First-principles data

- Sc4S3O5 [Cm]: SevenNet-0 (machine-learned potential) ΔH_f -2.43 eV atom⁻¹
- NbTa2Mo3 [Amm2]: BEEF-vdW ΔH_f -0.11 eV atom⁻¹
- RbCsTe [F-43m]: RPA@r2SCAN ΔH_f -1.21 eV atom⁻¹
- SnAlZn2Ba [I4mm]: PBEsol ΔH_f -0.34 eV atom⁻¹